{"compound": "BaSrGe3", "space_group": "Cmcm, orthorhombic", "system": "(001) surface, t_film = 6.3 Å", "method": "r2SCAN", "average nearest-neighbor distance ⟨dNN⟩ [Å]": 2.874, "extent of the slab's atomic coordinates along the surface normal [Å]": 4.846, "minimum interatomic distance [Å]": 2.454}
{"compound": "RhAl6Ge2", "space_group": "P-62m, hexagonal", "system": "(10-10) surface, t_film = 11.6 Å", "method": "r2SCAN", "average nearest-neighbor distance ⟨dNN⟩ [Å]": 2.523, "extent of the slab's atomic coordinates along the surface normal [Å]": 9.995, "minimum interatomic distance [Å]": 2.472}
{"compound": "WCo2Pt", "space_group": "I-4m2, tetragonal", "system": "(100) surface, t_film = 3.7 Å", "method": "r2SCAN", "average nearest-neighbor distance ⟨dNN⟩ [Å]": 2.544, "extent of the slab's atomic coordinates along the surface normal [Å]": 2.210, "minimum interatomic distance [Å]": 2.526}
{"compound": "Ag2TcI6", "space_group": "R-3, rhombohedral", "system": "free-standing 2D crystal, 2-layer", "method": "r2SCAN+rVV10", "average nearest-neighbor distance ⟨dNN⟩ [Å]": 2.759, "thickness d from the bottommost to the topmost atom [Å]": 9.289, "avg. interlayer spacing [Å]": 6.164}
{"compound": "Mn4AlSnC2", "space_group": "P-6m2, hexagonal", "system": "(11-20) surface, t_film = 4.4 Å", "method": "PBEsol", "remark": "not the ground state", "average nearest-neighbor distance ⟨dNN⟩ [Å]": 2.066, "extent of the slab's atomic coordinates along the surface normal [Å]": 3.319, "minimum interatomic distance [Å]": 1.840}
{"compound": "CrNiN2", "space_group": "I-42d, tetragonal", "system": "(110) surface, t_film = 9.1 Å", "method": "PBEsol", "average nearest-neighbor distance ⟨dNN⟩ [Å]": 1.788, "extent of the slab's atomic coordinates along the surface normal [Å]": 7.839, "minimum interatomic distance [Å]": 1.659}
{"compound": "PdPtSb2", "space_group": "P-3m1, trigonal", "system": "(10-10) surface, t_film = 3.6 Å", "method": "r2SCAN", "average nearest-neighbor distance ⟨dNN⟩ [Å]": 2.671, "extent of the slab's atomic coordinates along the surface normal [Å]": 1.938, "minimum interatomic distance [Å]": 2.660}
{"compound": "BaCo2B2", "space_group": "I4/mmm, tetragonal", "system": "(101) surface, t_film = 13.7 Å", "method": "r2SCAN", "average nearest-neighbor distance ⟨dNN⟩ [Å]": 2.169, "extent of the slab's atomic coordinates along the surface normal [Å]": 12.26, "minimum interatomic distance [Å]": 1.877}
{"compound": "TiAuAl", "space_group": "I4mm, tetragonal", "system": "(110) surface, t_film = 4.1 Å", "method": "r2SCAN", "average nearest-neighbor distance ⟨dNN⟩ [Å]": 2.670, "extent of the slab's atomic coordinates along the surface normal [Å]": 2.188, "minimum interatomic distance [Å]": 2.641}
{"compound": "Hf4C2AsSe", "space_group": "P-6m2, hexagonal", "system": "(11-20) surface, t_film = 8.5 Å", "method": "r2SCAN", "average nearest-neighbor distance ⟨dNN⟩ [Å]": 2.335, "extent of the slab's atomic coordinates along the surface normal [Å]": 7.593, "minimum interatomic distance [Å]": 2.163}
{"compound": "La2Sc2Bi2P", "space_group": "I4/mmm, tetragonal", "system": "(100) surface, t_film = 7.3 Å", "method": "r2SCAN", "average nearest-neighbor distance ⟨dNN⟩ [Å]": 2.801, "extent of the slab's atomic coordinates along the surface normal [Å]": 5.506, "minimum interatomic distance [Å]": 2.447}
{"compound": "Pt4CuGa", "space_group": "C2/m, monoclinic", "system": "(110) surface, t_film = 10.8 Å", "method": "r2SCAN", "average nearest-neighbor distance ⟨dNN⟩ [Å]": 2.558, "extent of the slab's atomic coordinates along the surface normal [Å]": 9.622, "minimum interatomic distance [Å]": 2.502}
{"compound": "Y2Au2Pb", "system": "(100)-oriented film, roughly 8 Å in thickness, outermost Au sites occupied by Ag", "method": "PBEsol", "average nearest-neighbor distance ⟨dNN⟩ [Å]": 2.911, "thickness d from the bottommost to the topmost atom [Å]": 6.241, "distance from a substituted site to the nearest host atom in the film [Å]": 2.864}
{"compound": "FePt2", "space_group": "I41/amd, tetragonal", "system": "(001) surface, t_film = 5.7 Å", "method": "PBEsol", "average nearest-neighbor distance ⟨dNN⟩ [Å]": 2.702, "extent of the slab's atomic coordinates along the surface normal [Å]": 3.860, "minimum interatomic distance [Å]": 2.699}
{"compound": "Y3PSb2", "space_group": "I4/mmm, tetragonal", "system": "(100) surface, t_film = 4.2 Å", "method": "r2SCAN", "average nearest-neighbor distance ⟨dNN⟩ [Å]": 2.836, "extent of the slab's atomic coordinates along the surface normal [Å]": 2.856, "minimum interatomic distance [Å]": 2.677}
{"compound": "TiMo3Ga2C2", "space_group": "P3m1", "system": "(11-20) surface, 6.1 Å film", "method": "r2SCAN", "average nearest-neighbor distance ⟨dNN⟩ [Å]": 2.191, "extent of the slab's atomic coordinates along the surface normal [Å]": 4.779, "minimum interatomic distance [Å]": 1.983}